{"formula": "ReCoBe", "sg": "Imma", "xc": "r²SCAN+DMFT at 600 K with a fixed double counting, paramagnetic", "paramagnet's gap by DMFT [eV]": 0.0, "instantaneous local moment by DMFT [μB]": 1.364}
{"formula": "Cu3SiTe4", "sg": "I-42m", "xc": "r²SCAN+rVV10", "volume [Å³/atom]": 25}